DFT results

r²SCAN+rVV10 predicts that a Si atom (in a molecule with no bond to the surface; bonded to 4 O) of intact adsorbed Si(OEt)4 on α-cristobalite SiO2(101) with 4.9 single silanols per nm² (coverage 0.61 per nm²) has a shortest bond length Si-O of 1.62 Å, a longest bond length Si-O of 1.63 Å and a height above the adsorbate-free surface's top heavy atom of 2.0 Å.
r²SCAN+rVV10 gives a Si atom (bonded to 3 O and C, and to O of the surface) of intact adsorbed SiPh(OMe)3 on hydroxylated (-111) face of monoclinic-phase HfO<sub>2</sub> bearing 2.3 terminal and 2.3 bridging OH groups per square nanometer (adsorption density 0.76 nm⁻²) a shortest bond length Si-O of 1.68 Å, a longest bond length Si-O of 1.74 Å, a bond length Si-C of 1.86 Å, a bond length Si-O (to the surface) of 1.92 Å and a height above the adsorbate-free surface's top heavy atom of 0.9 Å.